Computed values

Formula, Space group, Method, Remark, Enthalpy of mixing ΔH_mix from the P3̄m1 end members K₃H₂F and Na₃H₂F [meV per atom]
KNa5H4F2, Cm, WC, doubtful: it includes the strain energy of another functional's geometry, 19.57